Simulation summary

crystal, symmetry, system, functional, E_vac − EF [eV]
InZnBa₂, -, "(110)-oriented slab, thickness ≈ 14 Å, Y substituted for the outermost Ba", HSE06, 3.48
BaZn2Al, R-3m, "(11-20) surface, 4.4 Å film", r2SCAN, 3.32